Compound, Space group, Theory, Result
SrCa2P2O8, "R-3m, rhombohedral", r²SCAN, pressure derivative of the band gap 33.8 meV/GPa; calculated derivative of the band gap with respect to ln V -3.57 eV; calculated change in the smallest direct energy gap per unit volumetric strain -3.57 eV; hydrostatic bulk modulus 106 GPa
Y-Ni compound YNi12, "I4/mmm, tetragonal", r²SCAN, mean atomic volume 11.8 Å³ per atom
VCrIrAl, F-43m, r²SCAN, abs(m_spin) on V (SOC) 1.13 Bohr magnetons; abs(m_spin) on Cr (SOC) 2.01 Bohr magnetons; spin contribution to the total magnetic moment with SOC 1.00 μB per formula unit
Tl2GaVCl6 (thallium gallium vanadium chloride), "P-1, triclinic", r2SCAN+U+rVV10, electron effective mass at 7° from the a axis 2.4 mₑ; effective electron mass at 19° to the b* axis 7.0 mₑ